Computed values

Rb2AsOF5 in I4mm by N12 → average ε_∞ 1.970, static refractive index n(0) averaged over directions 1.404, linear birefringence (e-ray index minus o-ray index) 0.016
Cs2InBr4Cl in I4mm by DFT (PBEsol) → average ε_∞ 3.004, static refractive index n(0) averaged over directions 1.733
LiAlO2 in R3m by DFT (PBEsol) → average ε_∞ 3.123, static refractive index n(0) averaged over directions 1.767, linear birefringence (e-ray index minus o-ray index) -0.063 [experimental value: LiAlO2 (phase not stated): refractive index = 1.6038 (at 589 nm, least principal value)]
FrCsTeCl6 in F-43m by EV93 → average ε_∞ 2.901, static refractive index n(0) averaged over directions 1.703, linear birefringence (e-ray index minus o-ray index) 0.000
ordered ZnTe0.2S0.4Se0.4 in P1 by DFT (PBEsol) → average ε_∞ 7.309, static refractive index n(0) averaged over directions 2.704
ordered Cs1.5Rb0.5AgBi in Pm by DFT (PBEsol) (remark: doubtful) → average ε_∞ 7.877, static refractive index n(0) averaged over directions 2.807
AlGeO3 in P-31m by DFT (PBEsol) → average ε_∞ 3.559, static refractive index n(0) averaged over directions 1.887, linear birefringence (e-ray index minus o-ray index) 0.102
ordered MgTe0.25S0.75 in Cm by DFT (PBEsol) → average ε_∞ 4.603, static refractive index n(0) averaged over directions 2.146
Li3PS3O in Cm by DFT (PBEsol) → average ε_∞ 4.155, static refractive index n(0) averaged over directions 2.038
Na2LiAu3C6 in R32 by DFT (PBEsol) → average ε_∞ 4.681, static refractive index n(0) averaged over directions 2.164
RbTeS2 in P1 by DFT (PBEsol) → average ε_∞ 7.417, static refractive index n(0) averaged over directions 2.723
ordered Mg0.25Cd0.25Zn0.5S in P3m1 by DFT (PBEsol) → average ε_∞ 5.598, static refractive index n(0) averaged over directions 2.366